Simulation summary

- a 6-layer stack of InSe in AbbA BccB CaaC AbbA BccB CaaC stacking, sites lettered from the bottom, anions in capitals: rev-vdW-DF2 (remark: not checked against measurements) calculated energy gap 0.47 eV
- wurtzite GaN with Sc on 16.7% of the cation sites, (0001) film at 0% biaxial strain, one quasi-random Ga40Sc8N48 cell: HSE06 on r²SCAN+rVV10 geometries (remark: this method missed its lab check) calculated energy gap (counting any defect levels) 3.56 eV
- a (001) superlattice of rutile TiO2 and HfO2, 1 and 3 cation planes in turn, stress-free, space group Cmmm: HSE06 on r²SCAN+rVV10 geometries (remark: not checked against measurements) calculated energy gap 4.29 eV
- tetragonal (P42/nmc) Hf0.5Zr0.5O2 with Ba on 3.12% of the cation sites and compensating vacancies on 1.56% of the O sites, stress-free, one quasi-random Zr16Hf15BaO63 cell: LDA (remark: not checked against measurements; the tetragonal cell is distorted, and is tetragonal only on average) calculated energy gap (counting any defect levels) 3.91 eV
- B3-type AlN with Y at 33.3% cation-site occupancy, fully relaxed, single Al32Y16N48 SQS: HSE06 on r²SCAN+rVV10 geometries (remark: this method missed its lab check) calculated energy gap (counting any defect levels) 3.70 eV
- non-polar orthorhombic Hf0.5Zr0.5O2 (space group Pbcn) doped with 6.25 cat.% Ti, in-plane lattice fixed to the polar phase's (111) plane at +3% biaxial strain, most stable orientation of this phase, one Hf15Zr15Ti2O64 special quasirandom structure: HSE06 on r²SCAN+rVV10 geometries (remark: not checked against measurements) calculated energy gap (counting any defect levels) 5.14 eV
- wz-GaN:Mg,Zr with 25% Mg and 25% Zr as percentages of all cation sites, fully relaxed, single Ga24Mg12Zr12N48 SQS: r²SCAN (remark: the same calculation in HSE06 missed its lab check) calculated energy gap (counting any defect levels) 2.22 eV
- chromium-doped ZrO2 in the polar Pca2_1 phase, Cr on 12.5% of cation sites with compensating V_O on 3.12% of O sites, zero pressure, single Zr28Cr4O62 SQS realization, lowest switching path found with all atoms free to move independently, 32 f.u.: HSE06 on r²SCAN+rVV10 geometries (remark: the saddle is unconfirmed) calculated energy gap (at the transition state) 3.38 eV
- wurtzite GaN with B on 8.33% of the cation sites, (0001) film at 0% biaxial strain, one quasi-random Ga44B4N48 cell, lowest unconstrained path found for polarization reversal in 48 formula units: HSE06 on r²SCAN+rVV10 geometries calculated energy gap (at the transition state) 3.34 eV
- Y-doped t-ZrO2 (P42/nmc, 12.5% cation substitution, 3.12% of O sites vacant for charge compensation, dopants filling successive cation planes normal to the polar-phase c axis), Zr28Y4O62 supercell, cell shape and volume relaxed to zero stress: HSE06 (remark: not checked against measurements; the tetragonal cell is distorted, and is tetragonal only on average) calculated energy gap (counting any defect levels) 5.64 eV
- In-doped wurtzite Al0.67Sc0.33N with In on 16.7% of cation sites, fully relaxed, single Al24Sc16In8N48 SQS: r²SCAN (remark: the same calculation in HSE06 missed its lab check) calculated energy gap (counting any defect levels) 3.18 eV
- w-GaN with 6.25% Hf and 2.08% compensating vacancies on the cation sublattice, fully relaxed, single Ga44Hf3N48 SQS: r²SCAN+rVV10 (remark: the same calculation in HSE06 missed its lab check) calculated energy gap (counting any defect levels) 1.35 eV